## monoclinic zirconia (P2_1/c, #14), defect pair of Ti incorporated on the Zr sublattice and a native O interstitial, charge +1, spin 1/2, about C1 symmetry, nucleus: Zr with 8 O at 2.05 to 2.78 Å, 2.78 Å from the atom with the most spin
PBEsol on HSE06 geometries results
remark: the isotropic part is numerically unsure by about 3 MHz; the isotropic part lacks core polarization
⁹¹Zr isotropic hyperfine coupling constant: -3.67 MHz